DFT results

[DFT (PBEsol)] AuCaBa2 [R3m]: lowest optical phonon frequency at Γ (imaginary shown as negative) = 25.36 1/cm